YSb3S6 (Pmn2_1); r2SCAN; density 4.29 g/cm³; energy above competing phases 20 meV/atom; cohesive energy 3.76 eV/atom
Cs2Cu3SnF12 (P21/c); r2SCAN; density 4.52 g/cm³; energy above competing phases -2 meV/atom; cohesive energy 3.92 eV/atom
Mg3N2 (R-3m); r2SCAN; density 2.32 g/cm³; cohesive energy 3.59 eV/atom [measured: Mg3N2 (Ia-3): cohesive energy 442.96 kcal/mol, or 3.8417 eV per atom (enthalpy of atomisation at 298.15 K); Mg3N2 (Mn2O3 type, Ia-3): density 2.712 g/cm³]
Ca2O2F2 (P2_1/m); r²SCAN+rVV10; density 3.29 g/cm³; energy above competing phases -5 meV/atom; cohesive energy 5.25 eV/atom
LiMgPt (Cmcm); PBEsol; density 8.28 g/cm³; states at Fermi level 0.28 per eV per atom
NbBSe (P-3m1); r2SCAN; density 6.38 g/cm³; energy above competing phases -30 meV/atom; cohesive energy 5.95 eV/atom; states at Fermi level 0.20 per eV per atom
Hg2GeSe4 (I-4); r²SCAN+rVV10; density 7.09 g/cm³; energy above competing phases -15 meV/atom; cohesive energy 2.61 eV/atom [measured: density 7.223 g/cm³ (low-temperature tetragonal, 298 K, calculated from lattice parameters, X-ray)]
Hf3Sc (P6_3/mmc); r2SCAN; density 10.65 g/cm³; energy above competing phases 11 meV/atom; cohesive energy 5.77 eV/atom; states at Fermi level 0.62 per eV per atom